Relaxed structures from a DFT study of the reaction Ge-H* + SiH3(NiPr2) → Ge-NiPr2* + SiH4 (ligand's swap with surface hydrogen) on Ge(100)-(2×1), with one H on each dimer atom

They can include metastable forms and reference structures, such as a clean host or a free molecule. Learned potentials proposed many of the starting structures, and made any amorphous part.

A slab (C6Ge56H41NSi), relaxed in r2SCAN+rVV10 with the first 32 atoms held:
105
Lattice="11.3135 0 0 0 11.3135 0 0 0 27.5" pbc="T T F"
H 3.677 0.849 6.007
H 9.331 0.846 6
H 4.808 1.98 6.007
H 10.467 1.982 6
H 0.846 3.674 6
H 6.505 3.677 6.007
H 1.982 4.811 6
H 7.637 4.808 6.007
H 3.674 6.503 6
H 9.334 6.505 6.007
H 4.811 7.639 6
H 10.465 7.637 6.007
H 0.849 9.334 6.007
H 6.503 9.331 6
H 1.98 10.465 6.007
H 7.639 10.467 6
Ge 2.828 0 6.937
Ge 8.485 0 6.937
Ge 0 2.828 6.937
Ge 5.657 2.828 6.937
Ge 2.828 5.657 6.937
Ge 8.485 5.657 6.937
Ge 0 8.485 6.937
Ge 5.657 8.485 6.937
Ge 1.414 1.414 8.352
Ge 7.071 1.414 8.352
Ge 4.243 4.243 8.352
Ge 9.899 4.243 8.352
Ge 1.414 7.071 8.352
Ge 7.071 7.071 8.352
Ge 4.243 9.899 8.352
Ge 9.899 9.899 8.352
Ge 11.292 0.021 9.758
Ge 2.808 2.849 9.759
Ge 8.507 2.804 9.756
Ge 0.022 5.635 9.757
Ge 5.635 5.679 9.758
Ge 2.851 8.464 9.757
Ge 8.462 8.508 9.759
Ge 5.679 11.291 9.759
Ge 4.244 1.412 11.088
Ge 7.071 4.239 11.08
Ge 9.899 7.072 11.082
Ge 1.417 9.9 11.084
Ge 9.895 1.411 11.252
Ge 1.416 4.244 11.251
Ge 4.246 7.076 11.253
Ge 7.068 9.899 11.257
Ge 5.659 2.828 12.447
Ge 8.486 5.652 12.438
Ge -0.001 8.489 12.442
Ge 2.833 11.308 12.451
Ge 11.311 2.826 12.704
Ge 2.831 5.662 12.707
Ge 5.657 8.487 12.723
Ge 8.481 11.311 12.718
Ge 1.49 1.333 13.993
Ge 6.988 1.497 14.012
Ge 4.327 4.168 13.997
Ge 9.821 4.322 13.993
Ge 7.162 6.985 13.997
Ge 1.333 7.155 13.994
Ge 9.977 9.813 14.004
Ge 4.16 9.981 14.024
Ge 3.343 2.314 15.248
Ge 5.107 0.556 15.265
Ge 7.961 3.362 15.257
Ge 6.195 5.124 15.258
Ge 10.793 6.178 15.251
Ge 9.032 7.936 15.253
Ge 2.281 9.019 15.264
Ge 0.524 10.788 15.257
H 5.457 0.226 16.725
H 2.968 2.689 16.693
H 8.343 3.003 16.704
H 5.825 5.482 16.708
H 11.174 5.799 16.693
H 8.633 8.304 16.689
H 6.202 8.407 16.719
H 2.618 8.643 16.716
H 0.169 11.173 16.703
H 7.783 10.62 16.875
H 4.771 7.738 17.519
C 5.6 8.44 17.631
H 5.169 9.439 17.72
H 8.074 0.758 17.846
H 9.282 10.781 17.795
C 8.21 10.988 17.81
H 6.749 7.026 18.725
H 9.09 6.689 18.787
C 6.436 8.069 18.854
H 10.306 8.794 18.874
N 7.678 8.85 18.946
C 7.548 10.316 19.011
H 6.478 10.543 18.973
Si 9.13 8.046 19.391
H 4.705 7.523 20.048
C 5.596 8.15 20.13
H 5.262 9.175 20.312
C 8.09 10.884 20.321
H 7.927 0.65 20.371
H 9.168 10.714 20.403
H 9.345 7.872 20.859
H 6.172 7.821 20.996
H 7.606 10.417 21.18

A slab (C6Ge56H41NSi), relaxed in r2SCAN+rVV10 with the first 32 atoms held:
105
Lattice="11.3135 0 0 0 11.3135 0 0 0 27.5" pbc="T T F"
H 3.677 0.849 6.007
H 9.331 0.846 6
H 4.808 1.98 6.007
H 10.467 1.982 6
H 0.846 3.674 6
H 6.505 3.677 6.007
H 1.982 4.811 6
H 7.637 4.808 6.007
H 3.674 6.503 6
H 9.334 6.505 6.007
H 4.811 7.639 6
H 10.465 7.637 6.007
H 0.849 9.334 6.007
H 6.503 9.331 6
H 1.98 10.465 6.007
H 7.639 10.467 6
Ge 2.828 0 6.937
Ge 8.485 0 6.937
Ge 0 2.828 6.937
Ge 5.657 2.828 6.937
Ge 2.828 5.657 6.937
Ge 8.485 5.657 6.937
Ge 0 8.485 6.937
Ge 5.657 8.485 6.937
Ge 1.414 1.414 8.352
Ge 7.071 1.414 8.352
Ge 4.243 4.243 8.352
Ge 9.899 4.243 8.352
Ge 1.414 7.071 8.352
Ge 7.071 7.071 8.352
Ge 4.243 9.899 8.352
Ge 9.899 9.899 8.352
Ge 11.292 0.022 9.758
Ge 2.807 2.85 9.759
Ge 8.508 2.805 9.755
Ge 0.021 5.635 9.758
Ge 5.635 5.679 9.757
Ge 2.852 8.463 9.756
Ge 8.463 8.507 9.76
Ge 5.679 11.291 9.758
Ge 4.242 1.412 11.085
Ge 7.071 4.24 11.079
Ge 9.899 7.071 11.087
Ge 1.418 9.9 11.081
Ge 9.897 1.412 11.252
Ge 1.413 4.243 11.254
Ge 4.245 7.075 11.252
Ge 7.07 9.9 11.257
Ge 5.659 2.827 12.443
Ge 8.482 5.652 12.443
Ge 0.005 8.489 12.443
Ge 2.83 11.31 12.449
Ge 8.483 0.001 12.717
Ge 11.31 2.826 12.709
Ge 2.831 5.662 12.707
Ge 5.656 8.487 12.719
Ge 1.492 1.331 13.998
Ge 6.988 1.499 14.009
Ge 4.326 4.165 13.992
Ge 9.815 4.321 14
Ge 7.155 6.987 14.001
Ge 1.338 7.157 13.999
Ge 9.985 9.818 14.001
Ge 4.16 9.983 14.016
Ge 3.349 2.311 15.248
Ge 10.789 6.184 15.246
Ge 9.027 7.945 15.241
Ge 5.112 0.549 15.262
Ge 7.953 3.362 15.267
Ge 6.185 5.126 15.259
Ge 2.295 9.016 15.272
Ge 0.53 10.784 15.266
H 5.458 0.215 16.723
H 2.972 2.692 16.691
H 8.331 2.983 16.711
H 5.787 5.495 16.699
H 11.163 5.811 16.693
H 8.666 8.281 16.692
H 2.669 8.635 16.716
H 0.155 11.173 16.707
H 6.121 8.923 17.082
H 7.798 10.604 17.63
H 8.517 6.085 17.817
Si 6.852 9.6 18.187
H 6.325 7.002 18.438
H 10.068 9.685 18.382
H 10.355 7.946 18.503
C 8.126 5.945 18.827
H 7.641 4.968 18.873
H 5.842 10.357 18.988
N 7.713 8.391 19.053
C 10.156 8.85 19.081
C 7.13 7.049 19.18
H 8.971 5.928 19.52
H 11.014 9.043 19.73
C 8.875 8.702 19.901
H 8.512 10.83 20.143
H 6.008 5.838 20.588
C 6.499 6.812 20.553
H 9.009 7.854 20.58
H 5.757 7.581 20.773
C 8.632 9.938 20.764
H 7.252 6.829 21.345
H 7.732 9.82 21.369
H 9.48 10.118 21.429

A slab (C6Ge56H41NSi), relaxed in r2SCAN+rVV10 with the first 32 atoms held:
105
Lattice="11.3135 0 0 0 11.3135 0 0 0 27.5" pbc="T T F"
H 3.677 0.849 6.007
H 9.331 0.846 6
H 4.808 1.98 6.007
H 10.467 1.982 6
H 0.846 3.674 6
H 6.505 3.677 6.007
H 1.982 4.811 6
H 7.637 4.808 6.007
H 3.674 6.503 6
H 9.334 6.505 6.007
H 4.811 7.639 6
H 10.465 7.637 6.007
H 0.849 9.334 6.007
H 6.503 9.331 6
H 1.98 10.465 6.007
H 7.639 10.467 6
Ge 2.828 0 6.937
Ge 8.485 0 6.937
Ge 0 2.828 6.937
Ge 5.657 2.828 6.937
Ge 2.828 5.657 6.937
Ge 8.485 5.657 6.937
Ge 0 8.485 6.937
Ge 5.657 8.485 6.937
Ge 1.414 1.414 8.352
Ge 7.071 1.414 8.352
Ge 4.243 4.243 8.352
Ge 9.899 4.243 8.352
Ge 1.414 7.071 8.352
Ge 7.071 7.071 8.352
Ge 4.243 9.899 8.352
Ge 9.899 9.899 8.352
Ge 11.291 0.022 9.758
Ge 2.807 2.85 9.758
Ge 8.507 2.806 9.757
Ge 0.021 5.636 9.758
Ge 5.635 5.68 9.759
Ge 2.851 8.464 9.757
Ge 8.462 8.507 9.759
Ge 5.68 11.29 9.757
Ge 4.244 1.412 11.083
Ge 7.072 4.243 11.082
Ge 9.898 7.072 11.086
Ge 1.416 9.899 11.083
Ge 9.896 1.414 11.253
Ge 1.414 4.245 11.252
Ge 4.244 7.075 11.255
Ge 7.068 9.897 11.256
Ge 5.658 2.827 12.442
Ge 8.483 5.656 12.446
Ge 0 8.488 12.444
Ge 2.832 11.31 12.446
Ge 11.311 2.83 12.707
Ge 2.828 5.662 12.71
Ge 5.657 8.485 12.723
Ge 8.483 11.311 12.714
Ge 1.493 1.334 13.99
Ge 6.987 1.494 14.004
Ge 4.326 4.165 13.994
Ge 9.82 4.326 14.002
Ge 7.159 6.989 14.009
Ge 1.329 7.155 14.001
Ge 9.978 9.815 14.003
Ge 4.158 9.981 14.016
Ge 3.347 2.311 15.249
Ge 5.109 0.55 15.257
Ge 7.958 3.356 15.257
Ge 6.192 5.117 15.257
Ge 10.783 6.19 15.262
Ge 9.021 7.954 15.268
Ge 2.284 9.02 15.263
Ge 0.529 10.79 15.252
H 6.102 8.657 16.632
H 5.467 0.213 16.714
H 2.975 2.682 16.695
H 8.331 2.984 16.704
H 5.813 5.457 16.709
H 11.165 5.809 16.703
H 8.632 8.343 16.706
H 2.63 8.648 16.713
H 0.18 11.18 16.697
H 4.876 7.623 17.373
C 5.604 8.411 17.574
H 6.974 10.431 17.73
H 9.431 10.614 17.732
H 5.048 9.29 17.907
H 7.029 6.99 18.225
H 8.647 0.761 18.346
C 8.831 11.019 18.549
C 6.591 7.915 18.623
C 7.505 10.281 18.677
H 10.388 8.529 18.773
N 7.725 8.839 18.836
H 8.988 6.723 19.543
Si 9.16 8.196 19.545
H 9.419 10.963 19.471
H 6.557 0.662 19.637
H 5.121 6.76 19.719
H 5.661 10.47 19.829
C 6.662 10.899 19.793
C 5.863 7.538 19.916
H 5.349 8.395 20.352
H 6.566 7.152 20.657
H 7.136 10.735 20.764
H 9.409 8.637 20.947

A slab (C6Ge56H41NSi), relaxed in r2SCAN+rVV10 with the first 32 atoms held:
105
Lattice="11.3135 0 0 0 11.3135 0 0 0 27.5" pbc="T T F"
H 3.677 0.848 6.007
H 9.331 0.846 6
H 4.808 1.98 6.007
H 10.467 1.982 6
H 0.846 3.674 6
H 6.505 3.677 6.007
H 1.982 4.811 6
H 7.637 4.808 6.007
H 3.674 6.503 6
H 9.334 6.505 6.007
H 4.811 7.639 6
H 10.465 7.637 6.007
H 0.848 9.334 6.007
H 6.503 9.331 6
H 1.98 10.465 6.007
H 7.639 10.467 6
Ge 2.828 0 6.937
Ge 8.485 0 6.937
Ge 0 2.828 6.937
Ge 5.657 2.828 6.937
Ge 2.828 5.657 6.937
Ge 8.485 5.657 6.937
Ge 0 8.485 6.937
Ge 5.657 8.485 6.937
Ge 1.414 1.414 8.352
Ge 7.071 1.414 8.352
Ge 4.243 4.243 8.352
Ge 9.899 4.243 8.352
Ge 1.414 7.071 8.352
Ge 7.071 7.071 8.352
Ge 4.243 9.899 8.352
Ge 9.899 9.899 8.352
Ge 11.291 0.021 9.758
Ge 2.808 2.849 9.759
Ge 8.507 2.805 9.756
Ge 0.022 5.636 9.758
Ge 5.635 5.68 9.758
Ge 2.851 8.464 9.757
Ge 8.461 8.509 9.759
Ge 5.679 11.292 9.759
Ge 4.244 1.413 11.087
Ge 7.071 4.239 11.08
Ge 9.9 7.073 11.083
Ge 1.416 9.9 11.083
Ge 9.895 1.411 11.253
Ge 1.415 4.244 11.251
Ge 4.245 7.076 11.253
Ge 7.069 9.901 11.257
Ge 5.66 2.828 12.448
Ge 8.485 5.653 12.437
Ge -0.001 8.49 12.444
Ge 2.832 11.309 12.449
Ge 8.482 -0.001 12.72
Ge 11.311 2.827 12.704
Ge 2.83 5.662 12.707
Ge 5.657 8.488 12.72
Ge 1.489 1.332 13.992
Ge 6.988 1.497 14.015
Ge 4.326 4.169 13.996
Ge 9.821 4.324 13.992
Ge 7.161 6.988 13.995
Ge 1.333 7.155 13.996
Ge 9.978 9.814 14.007
Ge 4.16 9.982 14.02
Ge 3.342 2.314 15.247
Ge 5.105 0.554 15.263
Ge 7.959 3.368 15.257
Ge 6.192 5.127 15.256
Ge 10.791 6.181 15.252
Ge 9.029 7.938 15.253
Ge 2.285 9.018 15.264
Ge 0.528 10.787 15.258
H 5.45 0.219 16.724
H 2.967 2.688 16.692
H 8.344 3.016 16.704
H 5.823 5.489 16.706
H 11.171 5.802 16.693
H 8.627 8.306 16.688
H 2.632 8.642 16.713
H 0.173 11.172 16.705
H 6.179 8.35 16.794
H 7.791 10.631 16.811
H 8.063 0.81 17.725
H 4.779 7.723 17.677
C 5.606 8.434 17.72
H 9.291 10.851 17.72
C 8.215 11.041 17.73
H 5.17 9.434 17.764
H 9.168 6.8 18.828
H 10.342 8.931 18.822
H 6.806 7.096 18.856
C 6.483 8.142 18.937
N 7.716 8.941 18.946
H 6.494 10.616 18.914
C 7.567 10.406 18.958
Si 9.192 8.176 19.386
H 4.803 7.634 20.218
C 5.681 8.284 20.232
C 8.105 11.032 20.243
H 7.922 0.796 20.255
H 9.185 10.884 20.327
H 5.33 9.31 20.362
H 9.438 8.053 20.855
H 6.292 8.021 21.097
H 7.633 10.59 21.122

A slab (C6Ge56H37N), relaxed in r2SCAN+rVV10 with the first 32 atoms held:
100
Lattice="11.3135 0 0 0 11.3135 0 0 0 27.5" pbc="T T F"
H 3.677 0.849 6.007
H 9.331 0.846 6
H 4.808 1.98 6.007
H 10.467 1.982 6
H 0.846 3.674 6
H 6.505 3.677 6.007
H 1.982 4.811 6
H 7.637 4.808 6.007
H 3.674 6.503 6
H 9.334 6.505 6.007
H 4.811 7.639 6
H 10.465 7.637 6.007
H 0.849 9.334 6.007
H 6.503 9.331 6
H 1.98 10.465 6.007
H 7.639 10.467 6
Ge 2.828 0 6.937
Ge 8.485 0 6.937
Ge 0 2.828 6.937
Ge 5.657 2.828 6.937
Ge 2.828 5.657 6.937
Ge 8.485 5.657 6.937
Ge 0 8.485 6.937
Ge 5.657 8.485 6.937
Ge 1.414 1.414 8.352
Ge 7.071 1.414 8.352
Ge 4.243 4.243 8.352
Ge 9.899 4.243 8.352
Ge 1.414 7.071 8.352
Ge 7.071 7.071 8.352
Ge 4.243 9.899 8.352
Ge 9.899 9.899 8.352
Ge 11.29 0.021 9.756
Ge 2.808 2.849 9.758
Ge 8.505 2.807 9.758
Ge 0.021 5.636 9.758
Ge 5.636 5.68 9.756
Ge 2.85 8.465 9.758
Ge 8.463 8.508 9.76
Ge 5.681 11.289 9.76
Ge 4.245 1.412 11.084
Ge 7.073 4.249 11.084
Ge 9.899 7.072 11.087
Ge 1.408 9.897 11.084
Ge 9.891 1.404 11.249
Ge 1.415 4.243 11.25
Ge 4.252 7.079 11.249
Ge 7.073 9.898 11.261
Ge 5.662 2.829 12.443
Ge 2.828 11.308 12.441
Ge 8.478 5.669 12.452
Ge 11.302 8.493 12.454
Ge 11.308 2.817 12.694
Ge 2.839 5.663 12.696
Ge 5.669 8.481 12.727
Ge 8.49 11.301 12.728
Ge 1.485 1.328 13.985
Ge 6.989 1.496 14.008
Ge 4.329 4.172 13.988
Ge 9.812 4.308 13.978
Ge 7.174 7.001 14.041
Ge 1.349 7.158 13.981
Ge 9.97 9.797 14.043
Ge 4.159 9.981 14.005
Ge 5.09 0.565 15.239
Ge 3.333 2.323 15.23
Ge 10.848 6.12 15.238
Ge 7.955 3.36 15.265
Ge 6.188 5.123 15.263
Ge 2.297 9.016 15.265
Ge 0.535 10.784 15.262
Ge 9.074 7.894 15.363
H 7.244 9.673 16.118
H 0.003 5.65 16.624
H 5.41 0.24 16.704
H 2.964 2.69 16.679
H 8.345 2.984 16.706
H 5.792 5.471 16.71
H 2.675 8.629 16.707
H 0.189 11.184 16.707
N 8.562 8.387 17.053
C 7.535 9.427 17.151
H 8.932 11.083 17.205
H 5.885 8.039 17.348
H 9.262 5.785 17.701
H 11.197 7.727 17.651
H 7.317 0.173 17.813
C 8.082 10.709 17.781
C 6.281 8.918 17.861
H 5.505 9.686 17.879
C 9.125 7.872 18.301
C 10.612 8.194 18.446
H 10.773 9.271 18.391
H 7.741 6.218 18.483
C 8.819 6.387 18.497
H 8.418 10.533 18.806
H 6.495 8.641 18.895
H 8.609 8.407 19.105
H 9.219 6.024 19.447
H 11.002 7.829 19.399

A slab (C6Ge56H37N), relaxed in r2SCAN+rVV10 with the first 32 atoms held:
100
Lattice="11.3135 0 0 0 11.3135 0 0 0 27.5" pbc="T T F"
H 3.677 0.849 6.007
H 9.331 0.846 6
H 4.808 1.98 6.007
H 10.467 1.982 6
H 0.846 3.674 6
H 6.505 3.677 6.007
H 1.982 4.811 6
H 7.637 4.808 6.007
H 3.674 6.503 6
H 9.334 6.505 6.007
H 4.811 7.639 6
H 10.465 7.637 6.007
H 0.849 9.334 6.007
H 6.503 9.331 6
H 1.98 10.465 6.007
H 7.639 10.467 6
Ge 2.828 0 6.937
Ge 8.485 0 6.937
Ge 0 2.828 6.937
Ge 5.657 2.828 6.937
Ge 2.828 5.657 6.937
Ge 8.485 5.657 6.937
Ge 0 8.485 6.937
Ge 5.657 8.485 6.937
Ge 1.414 1.414 8.352
Ge 7.071 1.414 8.352
Ge 4.243 4.243 8.352
Ge 9.899 4.243 8.352
Ge 1.414 7.071 8.352
Ge 7.071 7.071 8.352
Ge 4.243 9.899 8.352
Ge 9.899 9.899 8.352
Ge 11.289 0.02 9.755
Ge 2.808 2.849 9.755
Ge 8.505 2.808 9.76
Ge 0.021 5.636 9.758
Ge 5.636 5.681 9.755
Ge 2.851 8.465 9.76
Ge 8.463 8.507 9.76
Ge 5.682 11.287 9.761
Ge 4.244 1.412 11.081
Ge 7.072 4.253 11.085
Ge 9.898 7.072 11.086
Ge 1.405 9.896 11.084
Ge 9.888 1.399 11.249
Ge 1.416 4.242 11.248
Ge 4.258 7.082 11.253
Ge 7.074 9.895 11.264
Ge 5.659 2.831 12.437
Ge 2.825 11.31 12.437
Ge 8.476 5.674 12.456
Ge 11.3 8.491 12.456
Ge 11.306 2.814 12.688
Ge 2.843 5.664 12.691
Ge 5.675 8.481 12.74
Ge 8.489 11.297 12.735
Ge 1.482 1.33 13.982
Ge 6.98 1.496 14.002
Ge 4.329 4.174 13.983
Ge 9.81 4.302 13.967
Ge 1.354 7.157 13.976
Ge 4.157 9.989 14.004
Ge 7.186 6.999 14.066
Ge 9.969 9.786 14.055
Ge 5.077 0.578 15.241
Ge 3.324 2.333 15.226
Ge 10.86 6.103 15.226
Ge 7.959 3.351 15.257
Ge 6.19 5.112 15.266
Ge 2.299 9.015 15.262
Ge 0.537 10.784 15.26
Ge 9.092 7.884 15.406
H 6.255 8.918 16.108
H 8.078 10.767 16.183
H 0.031 5.597 16.596
H 5.391 0.264 16.709
H 2.954 2.702 16.673
H 8.353 2.971 16.697
H 5.797 5.44 16.718
H 2.677 8.627 16.704
H 0.202 11.182 16.71
N 8.776 8.226 17.188
C 6.363 8.814 17.193
C 8.131 10.624 17.268
H 6.138 7.78 17.458
C 7.77 9.189 17.645
H 9.146 10.863 17.589
H 7.441 0.024 17.723
H 10.31 6.961 17.728
H 5.618 9.466 17.654
C 9.57 7.58 18.237
H 8.228 5.897 18.465
H 10.983 9.21 18.455
H 7.775 9.132 18.738
C 8.722 6.641 19.095
C 10.354 8.58 19.088
H 7.951 7.183 19.648
H 9.695 9.229 19.669
H 9.345 6.118 19.824
H 10.996 8.049 19.794

A slab (C6Ge56H37N), relaxed in r2SCAN+rVV10 with the first 32 atoms held:
100
Lattice="11.3135 0 0 0 11.3135 0 0 0 27.5" pbc="T T F"
H 3.677 0.849 6.007
H 9.331 0.846 6
H 4.808 1.98 6.007
H 10.467 1.982 6
H 0.846 3.674 6
H 6.505 3.677 6.007
H 1.982 4.811 6
H 7.637 4.808 6.007
H 3.674 6.503 6
H 9.334 6.505 6.007
H 4.811 7.639 6
H 10.465 7.637 6.007
H 0.849 9.334 6.007
H 6.503 9.331 6
H 1.98 10.465 6.007
H 7.639 10.467 6
Ge 2.828 0 6.937
Ge 8.485 0 6.937
Ge 0 2.828 6.937
Ge 5.657 2.828 6.937
Ge 2.828 5.657 6.937
Ge 8.485 5.657 6.937
Ge 0 8.485 6.937
Ge 5.657 8.485 6.937
Ge 1.414 1.414 8.352
Ge 7.071 1.414 8.352
Ge 4.243 4.243 8.352
Ge 9.899 4.243 8.352
Ge 1.414 7.071 8.352
Ge 7.071 7.071 8.352
Ge 4.243 9.899 8.352
Ge 9.899 9.899 8.352
Ge 11.29 0.021 9.756
Ge 2.807 2.849 9.758
Ge 8.505 2.811 9.759
Ge 0.02 5.635 9.759
Ge 5.637 5.679 9.757
Ge 2.852 8.464 9.757
Ge 8.463 8.507 9.759
Ge 5.68 11.288 9.758
Ge 4.244 1.411 11.083
Ge 7.075 4.253 11.09
Ge 9.897 7.071 11.088
Ge 1.411 9.896 11.08
Ge 9.892 1.409 11.247
Ge 4.252 7.077 11.25
Ge 1.413 4.242 11.251
Ge 7.071 9.896 11.258
Ge 5.663 2.825 12.44
Ge 11.311 8.487 12.447
Ge 2.825 11.309 12.441
Ge 8.476 5.676 12.466
Ge 11.306 2.82 12.7
Ge 2.838 5.66 12.695
Ge 5.668 8.479 12.727
Ge 8.487 11.307 12.718
Ge 1.484 1.326 13.99
Ge 6.988 1.494 14.007
Ge 4.326 4.165 13.982
Ge 9.813 4.313 13.99
Ge 1.35 7.152 13.985
Ge 9.978 9.807 14.016
Ge 4.159 9.979 14.001
Ge 7.168 7.009 14.06
Ge 5.092 0.557 15.24
Ge 3.336 2.318 15.232
Ge 10.842 6.134 15.249
Ge 7.951 3.358 15.264
Ge 6.177 5.118 15.261
Ge 9.094 7.928 15.344
Ge 2.298 9.014 15.263
Ge 0.532 10.779 15.262
H 7.389 9.694 16.187
H 5.413 0.22 16.703
H 2.971 2.689 16.681
H 8.334 2.982 16.708
H 5.769 5.447 16.708
H 11.279 5.687 16.656
H 2.677 8.629 16.705
H 0.175 11.164 16.709
N 8.786 8.483 17.073
C 7.673 9.433 17.219
H 6.089 7.95 17.352
H 9.028 11.112 17.431
H 8.391 5.798 17.467
H 7.327 0.197 17.716
H 10.289 7.337 17.849
H 5.604 9.586 17.82
C 6.415 8.856 17.867
C 8.097 10.752 17.874
C 9.288 7.646 18.171
C 8.496 6.355 18.402
H 7.495 6.547 18.789
H 6.578 8.614 18.919
H 8.244 10.651 18.948
H 9.02 5.711 19.113
H 10.102 9.295 19.324
C 9.496 8.403 19.479
H 8.553 8.697 19.942
H 10.017 7.752 20.184

A slab (C6Ge56H37N), relaxed in r2SCAN+rVV10 with the first 32 atoms held:
100
Lattice="11.3135 0 0 0 11.3135 0 0 0 27.5" pbc="T T F"
H 3.677 0.848 6.007
H 9.331 0.846 6
H 4.808 1.98 6.007
H 10.467 1.982 6
H 0.846 3.674 6
H 6.505 3.677 6.007
H 1.982 4.811 6
H 7.637 4.808 6.007
H 3.674 6.503 6
H 9.334 6.505 6.007
H 4.811 7.639 6
H 10.465 7.637 6.007
H 0.848 9.334 6.007
H 6.503 9.331 6
H 1.98 10.465 6.007
H 7.639 10.467 6
Ge 2.828 0 6.937
Ge 8.485 0 6.937
Ge 0 2.828 6.937
Ge 5.657 2.828 6.937
Ge 2.828 5.657 6.937
Ge 8.485 5.657 6.937
Ge 0 8.485 6.937
Ge 5.657 8.485 6.937
Ge 1.414 1.414 8.352
Ge 7.071 1.414 8.352
Ge 4.243 4.243 8.352
Ge 9.899 4.243 8.352
Ge 1.414 7.071 8.352
Ge 7.071 7.071 8.352
Ge 4.243 9.899 8.352
Ge 9.899 9.899 8.352
Ge 11.289 0.02 9.756
Ge 2.808 2.849 9.757
Ge 8.505 2.807 9.758
Ge 0.021 5.636 9.759
Ge 5.636 5.681 9.756
Ge 2.849 8.465 9.758
Ge 8.462 8.508 9.76
Ge 5.682 11.289 9.76
Ge 4.245 1.413 11.083
Ge 7.073 4.248 11.083
Ge 9.899 7.073 11.087
Ge 1.406 9.897 11.084
Ge 9.89 1.403 11.25
Ge 1.415 4.243 11.25
Ge 4.252 7.079 11.249
Ge 7.073 9.899 11.261
Ge 5.662 2.83 12.442
Ge 2.828 11.308 12.439
Ge 8.479 5.667 12.45
Ge 11.299 8.494 12.456
Ge 11.307 2.817 12.693
Ge 2.838 5.664 12.696
Ge 5.669 8.482 12.726
Ge 8.49 11.301 12.731
Ge 1.486 1.33 13.983
Ge 6.989 1.497 14.008
Ge 4.33 4.174 13.988
Ge 9.812 4.307 13.977
Ge 7.174 7 14.036
Ge 1.347 7.158 13.981
Ge 9.969 9.797 14.049
Ge 4.159 9.981 14.004
Ge 5.088 0.566 15.237
Ge 3.332 2.325 15.229
Ge 10.847 6.119 15.239
Ge 7.955 3.361 15.264
Ge 6.188 5.126 15.263
Ge 2.297 9.017 15.265
Ge 0.537 10.787 15.26
Ge 9.067 7.889 15.365
H 7.204 9.633 16.114
H 0.002 5.652 16.626
H 5.406 0.241 16.703
H 2.963 2.691 16.677
H 8.346 2.986 16.706
H 5.794 5.476 16.71
H 2.675 8.631 16.707
H 0.195 11.191 16.706
N 8.52 8.348 17.054
C 7.512 9.408 17.146
H 8.928 11.05 17.139
H 5.852 8.043 17.404
H 11.187 7.742 17.649
H 9.302 5.782 17.745
C 8.084 10.697 17.737
H 7.328 0.171 17.764
C 6.265 8.93 17.89
H 5.498 9.707 17.903
C 9.115 7.876 18.304
H 10.739 9.309 18.327
C 10.597 8.232 18.426
H 7.773 6.194 18.524
C 8.847 6.389 18.531
H 8.435 10.542 18.76
H 6.494 8.675 18.927
H 8.597 8.415 19.103
H 10.997 7.914 19.392
H 9.258 6.056 19.487

A slab (C6Ge56H37N), relaxed in r2SCAN+rVV10 with the first 32 atoms held:
100
Lattice="11.3135 0 0 0 11.3135 0 0 0 27.5" pbc="T T F"
H 3.677 0.849 6.007
H 9.331 0.846 6
H 4.808 1.98 6.007
H 10.467 1.982 6
H 0.846 3.674 6
H 6.505 3.677 6.007
H 1.982 4.811 6
H 7.637 4.808 6.007
H 3.674 6.503 6
H 9.334 6.505 6.007
H 4.811 7.639 6
H 10.465 7.637 6.007
H 0.849 9.334 6.007
H 6.503 9.331 6
H 1.98 10.465 6.007
H 7.639 10.467 6
Ge 2.828 0 6.937
Ge 8.485 0 6.937
Ge 0 2.828 6.937
Ge 5.657 2.828 6.937
Ge 2.828 5.657 6.937
Ge 8.485 5.657 6.937
Ge 0 8.485 6.937
Ge 5.657 8.485 6.937
Ge 1.414 1.414 8.352
Ge 7.071 1.414 8.352
Ge 4.243 4.243 8.352
Ge 9.899 4.243 8.352
Ge 1.414 7.071 8.352
Ge 7.071 7.071 8.352
Ge 4.243 9.899 8.352
Ge 9.899 9.899 8.352
Ge 11.29 0.02 9.758
Ge 2.808 2.849 9.756
Ge 8.505 2.806 9.758
Ge 0.024 5.635 9.755
Ge 5.634 5.683 9.757
Ge 2.846 8.467 9.761
Ge 8.462 8.507 9.759
Ge 5.683 11.287 9.758
Ge 4.246 1.41 11.078
Ge 7.072 4.249 11.08
Ge 9.906 7.075 11.08
Ge 1.404 9.897 11.093
Ge 1.416 4.245 11.248
Ge 9.889 1.403 11.251
Ge 4.25 7.083 11.253
Ge 7.072 9.896 11.262
Ge 5.658 2.83 12.436
Ge 8.501 5.656 12.439
Ge 2.836 11.307 12.441
Ge 11.296 8.49 12.464
Ge 11.309 2.819 12.689
Ge 2.832 5.67 12.698
Ge 5.665 8.486 12.733
Ge 8.486 11.299 12.732
Ge 1.487 1.33 13.971
Ge 6.98 1.495 14
Ge 4.32 4.17 13.979
Ge 9.825 4.309 13.983
Ge 7.177 6.975 14.01
Ge 1.335 7.152 13.994
Ge 4.162 9.991 14.025
Ge 9.958 9.792 14.057
Ge 3.321 2.332 15.229
Ge 7.962 3.35 15.249
Ge 6.192 5.104 15.245
Ge 10.808 6.149 15.245
Ge 5.086 0.587 15.26
Ge 2.286 9.02 15.264
Ge 0.531 10.796 15.25
Ge 8.999 7.927 15.385
H 6.081 7.981 16.091
H 6.601 9.657 16.333
H 11.273 5.684 16.637
H 5.432 0.291 16.728
H 2.942 2.71 16.672
H 8.341 2.98 16.695
H 5.812 5.479 16.691
H 2.647 8.641 16.714
H 0.205 11.224 16.689
C 6.302 8.738 16.842
N 8.719 8.43 17.171
H 10.727 7.996 17.287
H 5.372 8.934 17.378
C 7.397 8.311 17.809
C 9.912 8.163 18.004
H 7.202 7.27 18.115
H 9.494 6.042 18.237
H 10.245 10.288 18.291
C 9.8 6.894 18.847
C 10.379 9.359 18.844
H 7.519 10.229 18.814
H 0.13 9.247 19.068
C 7.285 9.19 19.058
H 10.766 6.658 19.299
H 6.26 9.144 19.431
H 9.076 7.011 19.655
H 9.853 9.445 19.793
H 7.939 8.867 19.862
